Calculated properties

Formula & Space group & Functional & Result \\
\hline
orthorhombic SnNa$_{2}$I$_{2}$Cl$_{2}$ & No. 65 & PET-OMat-S (machine-learned potential) & highest Γ-point phonon frequency of the simulation cell 162.6 cm-1; excess enthalpy over a mechanical mixture of Cmmm Na$_{2}$SnI$_{4}$ and Cmmm Na$_{2}$SnCl$_{4}$ 8.055 meV atom⁻¹ \\
trigonal SnMgCa$_{2}$BaSiO$_{8}$ & No. 143 & MACE-MPA-0 (machine-learned potential) & highest Γ-point phonon frequency of the simulation cell 867.2 cm-1 \\